DFT results

Al(CH₃)₃F* → Al(CH₃)₂F* + CH₃* on Al-terminated γ-TiAl(110) was studied in harmonic transition-state theory on optB88-vdW//rev-vdW-DF2 (remark: the same calculation in rev-vdW-DF2 missed its lab check on barriers), where its log10(k1/s⁻¹), forward step, T = 200 °C equals 9.7, its log10(k1/s⁻¹), forward step, T = 300 °C equals 10.1, its log10(k1/s⁻¹), forward step, T = 400 °C equals 10.4 and its log10 of the reverse rate constant in s⁻¹ at 300 °C, per site at unit coverages equals 8.3. Within PBE0-D3(BJ)//ωB97X-D3(BJ), gaseous Zr(NEtMe)2 (name: bis(ethylmethylamido)zirconium) (remark: not checked against measurements; a ground state's spin is unsure) is found to have an IP_vert of 5.46 eV, a first adiabatic ionization energy (cation relaxes to a rearranged structure) of 4.99 eV, a VEA of 0.23 eV and an adiabatic electron affinity of 0.33 eV. Within transition-state theory on rev-vdW-DF2//r²SCAN+rVV10, the reaction Si-H* + B2H6 → Si-B2H5* + H2 on Si(100) (2×1) reconstructed surface with every dimer atom capped by one H (surface cell area 1.18 nm², p = 10 Pa) (remark: this method missed its lab check on sticking probabilities; a lower path may exist; other bonds change too) is found to have an Ea(from adsorbed state, 250 °C) in the Arrhenius rate law of 1.31 eV, a log10(k/s⁻¹) from the adsorbed state at 250 °C of -0.1, a log10 of the back-reaction rate constant in s⁻¹ at 250 °C of 12.1 and a log10 of the fraction of impinging molecules that react at 250 °C of -13.6. the reaction Al(N(CH3)2)(iPr-amd)* → Al(iPr-amd)* + N(CH3)2* on Al/Co-terminated CoAl(110) (iPr-amd: N,N'-diisopropylacetamidinate) was studied in RPBE//rev-vdW-DF2, where its Ea from the adsorbed reactant equals 0.87 eV. Oxygen-site sulfur in MgO (Fm3̄m) (lowest-energy configuration for each charge state) was studied in r²SCAN (remark: the supercell may bias an open shell's anisotropy; not checked against measurements), where its biaxial strain coefficient of the defect formation energy ((001) plane, tensile positive), lowest value over all orientations, charge state +1, Fermi energy at the valence-band edge equals -240 meV/%, its upper bound over defect orientations of the formation energy change per unit tensile biaxial strain in the (001) plane, charge +1, Fermi level at VBM equals -240 meV/%, its strain derivative of the defect formation energy for uniaxial stress along [110] (tensile strain positive), charge state +1, EF at the VBM, minimum over defect orientations equals -141 meV/% and its strain coefficient of the formation energy (tension positive) for uniaxial loading along [110] with free lateral relaxation, most positive over orientations, charge +1, Fermi level at EV equals -87 meV/%. Within ωB97M-V//r²SCAN+rVV10, the reaction O-H* + HfCp(NMe2)3 → O-Hf(C5H5)(NMe2)2* + HNMe2 (HfCp(NMe2)3 = (cyclopentadienyl)tris(dimethylamido)hafnium) at a full inhibitor layer of butanethiol (bound by BuSH + OH* → C4H9S* + H2O; 3.3 per nm²), less one molecule per cell, on a-HfO₂ slab with 6.7 surface OH per nm² (1.19 nm² periodic slab model) (remark: not checked against measurements; one patch of a glass that a learned potential made) is found to have a ΔE_rxn (separated reactants → adsorbed products) of -1.42 eV. Within r²SCAN, the 18 Zn atoms in a-In–Ga–Zn–O with cation ratio In:Ga:Zn = 2:1:1 (no defects, quench #6) (remark: not checked against measurements; a learned potential made the glass) is found to have an initial-state ΔBE(Zn 1s), avg. of the 13 atoms bonded to 4 O vs. avg. of all Zn of 0.01 eV and an initial-state ΔBE(Zn 1s), avg. of the 4 atoms bonded to 5 O vs. avg. of all Zn of -0.16 eV. Within r²SCAN+rVV10, coherently strained Os on Ir(100) (3 ML film) is found to have a workfunction of 5.38 eV, a nearest-neighbor distance from the first layer to substrate Ir of 2.67 angstrom, a Bader charge per atom in the first layer of 0.11 e, an unsigned Hirshfeld spin moment per atom in the outermost layer of 0.00 Bohr magnetons and a top-layer d-band center, εd − EF of -1.59 eV. Mo((CH3)3CN)2(CH3NCH2)(N(CH3)2) adsorbed on Mo(110) precovered with 24.0 B per nm² (periodic surface cell of 1.75 square nanometres) was studied in rev-vdW-DF2 (remark: the search may have missed a lower arrangement of the layer), where its net adsorbate charge (Bader partitioning of the electron density) equals -1.46 e, its ΔΦ (after minus before adsorption) equals -1.75 eV and its harmonic ν_max of the adsorbate equals 3086 1/cm. an individual Ru atom on the (100) surface of Ta was studied in r²SCAN+rVV10 (remark: this method missed its lab check on barriers), where its minimum activation energy for surface diffusion by hopping equals 1.869 eV and its activation barrier for atomic exchange between the adatom and the surface layer equals 2.304 eV. gaseous [Sb(OSiMe3)3]2 was studied in PBE0-D3(BJ), where its electric dipole moment equals 0.03 D, its E(HOMO) equals -7.17 eV, its calculated HOMO–LUMO gap equals 6.67 eV, its zero-point correction equals 1819.3 kJ/mol, its standard molar entropy at 298 K equals 1288 J/(mol K) and its wavenumber of the strongest IR-active mode in the harmonic approximation equals 925 1/cm. Pca2₁ Hf₀.₅Zr₀.₅O₂ with 6.25% Pb on cation sites, compensated by vacancies on 3.12% of O sites (zero external stress, one special quasi-random Hf₁₅Zr₁₅Pb₂O₆₂ cell, domain-wall-free switching with interchange of the spacer and polar layers) was studied in GGA-PBEsol (remark: the same calculation in r2SCAN+rVV10 missed its lab check; real films switch at far lower fields), where its Ec,int from the path's maximum slope, forward direction equals 10.5 MV/cm and its homogeneous-switching coercive field from the path's steepest slope, backward equals 3.2 MV/cm. Carbon in an interstitial position in Al₂Au (Fm3̄m) (C incorporated from CH₄ with loss of H₂, at its preferred site coordinated to 4 Al and 1 Au) was studied in RPBE on rescaled r²SCAN geometries (remark: not checked against measurements), where its E_sol (no ZPE) equals 4.54 eV and its ZPE-corrected solution energy (ZPE from r2SCAN) equals 3.99 eV. A suspended (110)-oriented film, 4.02 nm in thickness, of AlIr (Pm3̄m) (19 monolayers, 300 K, transport along [001]) was studied in PBEsol + non-self-consistent spin-orbit coupling on rescaled r²SCAN geometries (remark: not checked against measurements), where its ballistic electrical conductance per unit transverse length equals 19.2 G₀/nm, its ballistic conductance per unit cross-sectional area equals 0.370 ×10¹⁵ S/m², its (G_bal/A)/(G_bal/A)_bulk equals 1.14 and its (σ/τ)/(σ/τ)_bulk at equal constant τ equals 0.889. Within r²SCAN+rVV10, the reaction Ru(tmm)(CO)3 → Ru(tmm)(CO)2* + CO* (Ru(tmm)(CO)3 = tricarbonyl(trimethylenemethane)ruthenium) at a full inhibitor layer of methanethiol (bound by MeSH → CH3S* + ½ H2; 6.2 per nm²), less one molecule per cell, on TiN (100), bare (1.78 nm² periodic slab model) (remark: an unconfirmed saddle; other bonds change too) is found to have a reacting Ru-C distance at the transition state of 2.25 angstrom and a reacting C-Ti distance at the transition state of 2.46 angstrom. H2 adsorbed on a full inhibitor layer of benzenethiol (bound by PhSH + NH2* → C6H5S* + NH3; 3.4 per nm²) on a-Si₃N₄ slab terminated by NH₂ (4.3 nm⁻²) and NH (4.3 nm⁻²) (1.16 nm² periodic slab model) was studied in transition-state theory on rev-vdW-DF2//r²SCAN+rVV10 (remark: r2SCAN+rVV10 missed its lab check on layers' densities and losses; one patch of a glass that a learned potential made; the slab has a lower form), where its log10 of the first-order rate constant for molecular desorption in s⁻¹ at 150 °C equals 12.9, its log10 of the first-order rate constant for molecular desorption in s⁻¹ at 250 °C equals 12.9, its log10 of the first-order rate constant for molecular desorption in s⁻¹ at 350 °C equals 12.8 and its log10 of the first-order rate constant for molecular desorption in s⁻¹ at 450 °C equals 12.8.